DFT results

Calculations on H_O in low-density a-InGaZnO₄ (4.75 g/cm³) (H attached to In (1.88 Å) and a second In (1.97 Å), 2.73 Å from the closest O, charge state q = 0) with r2SCAN (remark: a learned potential made the glass) yield a Bader charge of the hydrogen atom of -0.44 e.